tantalum niobium nickel silicide Ta3NbNi2Si4 [Cm, monoclinic]
functional: LDA
remark: doubtful: it includes the strain energy of another functional's geometry
energy relative to the composition-weighted average of Nb2NiSi2 and Ta2NiSi2 in their Immm forms: -0.773 meV per atom